DFT-PBE run on AlRu2Ta (P4/mmm, no. 123) finished: elastic constant C13 = 138.1 GPa, elastic constant C33 = 417.5 GPa, elastic constant C44 = 108.2 GPa, Poisson's ratio (Hill average) = 0.276, longitudinal speed of sound in a polycrystal = 5.817 km/s, transverse speed of sound in a polycrystal = 3.234 km/s
DFT-PBEsol run on CdRb4AsP (R3m, no. 160) finished: elastic constant C13 = 7.12 GPa, elastic constant C33 = 35.12 GPa, elastic constant C44 = 4.67 GPa, Poisson's ratio (Hill average) = 0.297, longitudinal speed of sound in a polycrystal = 2.711 km/s, transverse speed of sound in a polycrystal = 1.457 km/s
DFT-PBE run on Sr2PtSO6 (I4/m) finished: elastic constant C13 = 79.88 GPa, elastic constant C33 = 179.3 GPa, elastic constant C44 = 14.40 GPa, Poisson's ratio (Hill average) = 0.348
DFT-PBEsol run on MgZn2Se3 (P3m1) finished: elastic constant C13 = 36.67 GPa, elastic constant C33 = 105.2 GPa, elastic constant C44 = 17.35 GPa, Poisson's ratio (Hill average) = 0.331, longitudinal speed of sound in a polycrystal = 4.369 km/s, transverse speed of sound in a polycrystal = 2.195 km/s
DFT-r2SCAN run on Cd2MgSSe2 (I-4m2) finished: elastic constant C13 = 47.23 GPa, elastic constant C33 = 64.83 GPa, elastic constant C44 = 24.21 GPa, Poisson's ratio (Hill average) = 0.360, longitudinal speed of sound in a polycrystal = 4.082 km/s, transverse speed of sound in a polycrystal = 1.911 km/s
DFT-r2SCAN run on Al2AsSb (P3m1, no. 156) finished: elastic constant C13 = 29.31 GPa, elastic constant C33 = 138.3 GPa, elastic constant C44 = 29.72 GPa, Poisson's ratio (Hill average) = 0.257, Vickers hardness (empirical estimate) = 5.533 GPa, longitudinal speed of sound in a polycrystal = 5.302 km/s
DFT-PBE run on D022 tantalum trialuminide finished: elastic constant C13 = 56.39 GPa, elastic constant C33 = 276.0 GPa, elastic constant C44 = 103.1 GPa, Poisson's ratio (Hill average) = 0.190, longitudinal speed of sound in a polycrystal = 6.300 km/s, transverse speed of sound in a polycrystal = 3.899 km/s
DFT-PBE run on Sc2LuAlO6 (R3) finished: elastic constant C13 = 109.2 GPa, elastic constant C33 = 253.3 GPa, elastic constant C44 = 83.36 GPa, Poisson's ratio (Hill average) = 0.301, longitudinal speed of sound in a polycrystal = 7.170 km/s, transverse speed of sound in a polycrystal = 3.827 km/s
DFT-PBEsol run on LiBSiSe4 (I-4, no. 82) finished: elastic constant C13 = 34.36 GPa, elastic constant C33 = 52.37 GPa, elastic constant C44 = 29.49 GPa, Poisson's ratio (Hill average) = 0.287, longitudinal speed of sound in a polycrystal = 3.987 km/s, transverse speed of sound in a polycrystal = 2.178 km/s
DFT-r2SCAN run on YScAlN3 (P3m1) finished: elastic constant C13 = 92.90 GPa, elastic constant C33 = 449.2 GPa, elastic constant C44 = 125.8 GPa, Poisson's ratio (Hill average) = 0.254, longitudinal speed of sound in a polycrystal = 8.613 km/s, transverse speed of sound in a polycrystal = 4.944 km/s
DFT-r2SCAN run on CaSrTe2 (P4/mmm, no. 123) finished: elastic constant C13 = 12.73 GPa, elastic constant C33 = 86.28 GPa, elastic constant C44 = 18.01 GPa, Poisson's ratio (Hill average) = 0.234, longitudinal speed of sound in a polycrystal = 3.918 km/s, transverse speed of sound in a polycrystal = 2.309 km/s
DFT-PBE run on AgLi2 (P6/mmm, no. 191) finished: elastic constant C13 = 14.56 GPa, elastic constant C33 = 103.8 GPa, elastic constant C44 = 7.54 GPa, Poisson's ratio (Hill average) = 0.324, longitudinal speed of sound in a polycrystal = 3.524 km/s, transverse speed of sound in a polycrystal = 1.797 km/s